First-principles data

Formula  Space group  Method  Result
fergusonite samarium niobate  -  r2SCAN  shear modulus of elasticity 57 GPa; E 151 GPa
Pd3Au2Bi  P-3m1, no. 164  derived from r2SCAN and from the RPA on formation and cohesion (on r2SCAN's orbitals)  absolute deviation of the functional's formation energy E_f from the RPA value 0.014 eV atom⁻¹
Ag2MgSiTe4  I-42m  r2SCAN+rVV10  calculated band gap 0.97 eV
YFe2Al  Pmma, no. 51  r2SCAN  cell volume per atom 17.4 A^3/atom